According to DFT (PBEsol), an atomically thin sheet of Ga1 S1 (ε_biax = -3% in plane) has an energy relative to the unstrained cell of 18.14 meV/atom and a mean in-plane stress, positive in tension of -3.777 N/m.